Simulation summary

According to PBEsol, MgNa2SnSSe3 (Cm, monoclinic) (remark: without LO-TO splitting) has a top optical phonon of 322 cm⁻¹.

At the PET-MAD-S 1.6 (machine-learned potential) level, ordered InP0.8Sb0.2 (Imm2, orthorhombic) (remark: without LO-TO splitting) shows a top optical phonon of 328 cm⁻¹.